Calculated properties

compound	symmetry	case	method	remark	result
Nb2Mo2CN3	P3m1, No. 156	under uniaxial strain of +2.4% in the [0001] direction, other dimensions fixed	BLYP	-	density of states within about 0.2 eV of the Fermi energy 0.386 states/eV per atom
ruthenium germanide RuGe	C2/m, No. 12	under uniaxial strain of -2% in the [001] direction	optPBE-vdW	-	density of states within about 0.2 eV of the Fermi energy 0.674 states/eV per atom
Ir2Co5	R-3m	+2.25% biaxial strain in the (0001) plane, other dimensions held	DFT (PBEsol)	-	density of states within about 0.2 eV of the Fermi energy 1.374 states/eV per atom; electron spin polarization in an energy window around EF -32.45 %; max. atomic spin moment ms 1.761 μ_B; avg. in-plane stress (+ = tension) 13.37 GPa
Pt2In intermetallic	P6_3/mmc, No. 194	(0001) biaxial strain, ε = -1%	MS0	-	density of states within about 0.2 eV of the Fermi energy 0.307 states/eV per atom; strain energy per atom 4.932 meV/atom; avg. in-plane stress (+ = tension) -4.873 GPa
palladium silicide Pd3Si4	C2/m, No. 12	(100) biaxial strain, ε = +3%	DFT (PBEsol)	doubtful: the average over energy may be far from the value at the Fermi level itself, and can even change the other way	density of states within about 0.2 eV of the Fermi energy 0.372 states/eV per atom
AlB2-type TaB2	P6/mmm	+3% biaxial strain in the (10-10) plane	TM	-	density of states within about 0.2 eV of the Fermi energy 0.357 states/eV per atom; mean carrier speed at the Fermi energy 8.311 10⁵ m/s; strain energy per atom 31.27 meV/atom; avg. in-plane stress (+ = tension) 17.52 GPa
SrMg2Ag	Cmcm	-	DFT-LDA	doubtful: the k-mesh, or the interpolation on it, may be too coarse	density of states within about 0.2 eV of the Fermi energy 0.569 states/eV per atom
PdCo3GeSi3	R3, No. 146	5 GPa	r2SCAN meta-GGA	-	density of states within about 0.2 eV of the Fermi energy 0.416 states/eV per atom
ZrCo3Ge4	Pm	-	r2SCAN meta-GGA	-	density of states within about 0.2 eV of the Fermi energy 0.560 states/eV per atom
Ni5GeS2	I4/mmm, No. 139	-	r²SCAN+rVV10	-	density of states within about 0.2 eV of the Fermi energy 0.594 states/eV per atom
cubic U3Si	-	-	HSE06 hybrid DFT	-	density of states within about 0.2 eV of the Fermi energy 0.833 states/eV per atom; mean carrier speed at the Fermi energy 4.047 10⁵ m/s
NbNi5	F-43m	-	DFT-LDA	-	density of states within about 0.2 eV of the Fermi energy 0.757 states/eV per atom